| Compound | System | Functional | Remark | C_Q(¹⁷O) [MHz] | ηQ |
|---|---|---|---|---|---|
| amorphous phase of In-Ga-Zn-O with 1:1:4 cation stoichiometry | O atom (bonded to 3 Zn; 3.01 Å from the defect) at an O vacancy holding two H (charge 0; as two H on metals; the missing O was bonded to 4 Zn; nearest metals Zn at 1.9 Å, Zn at 2.0 Å, Zn at 2.1 Å, Zn at 2.1 Å and Zn at 3.7 Å) | r²SCAN | such values missed their lab check; a learned potential made the glass; includes a lasting rearrangement of the glass | -3.44 | 0.68 |